r2SCAN meta-GGA run on MgAl2TiO6 (R3), H substituting for O (site 1 of 2), 1 in 24 finished: calculated maximum gap around the Fermi energy = 3.490 eV, calculated occupied-unoccupied gap = 0.339 eV
HSE06 hybrid DFT run on Ga3Al3P4As2 (No. 6), Sn_As (next to 1 Al and 3 Ga), 1 out of 4 finished: calculated maximum gap around the Fermi energy = 0.706 eV, calculated occupied-unoccupied gap = 0.000 eV
r2SCAN meta-GGA run on Ta2GaC MAX phase (P63/mmc), Na substituting for Ta, 1 in 16 finished: energy of substitution = 2.43 eV
r2SCAN meta-GGA run on yttrium orthoscandate (YScO3) (No. 146), Pb_Sc (site 2 of 2), 1 out of 8 finished: M_tot per cell = 1 μB, largest on-site spin moment = 0.185 μB
DFT-LDA run on (100) CaFeCoC2 surface (No. 119), d_slab = 6.8 Å finished: electron affinity = 4.19 eV
BEEF-vdW run on YWN2 (No. 62), O_N (next to 3 W and 3 Y), 1 out of 16 finished: energy of substitution = -1.82 eV
r2SCAN+SOC run on Ta5Nb3C8 (P4/mmm), Hf substituting for Ta (site 2 of 2), 1 in 10 finished: density of electronic states g(E) within roughly 0.4 eV on either side of the Fermi level = 0.314 states/eV per atom
r2SCAN meta-GGA run on Ag2CuSn (Pm) finished: cell parameter a = 5.861 angstrom, b = 4.604 angstrom, c = 10.28 angstrom, cell angle beta (conventional cell) = 90.75 deg
HISS run on Sr3In7Ga4 (No. 2), neutral V_In (4-fold site), calculated in a cell of 28 atoms finished: density of electronic states g(E) within roughly 0.4 eV on either side of the Fermi level = 0.310 states/eV per atom
DFT (PBEsol) run on Sr5CaHfO8 (Immm) (remark: doubtful) finished: directionally averaged hole effective mass (harmonic mean) = 1.220 m_e
vdW-DF3-opt2 run on La8PtAu2, film, in (110) orientation,, thickness ≈ 10 Å, indices referred to the ordered cell, Y substituted for the outermost La finished: density of electronic states g(E) within roughly 0.2 eV on either side of the Fermi level = 1.333 states/eV per atom
r2SCAN meta-GGA run on AuInBi (P63mc), (11-20) surface, 4.5 Å film finished: E_vac − EF = 4.25 eV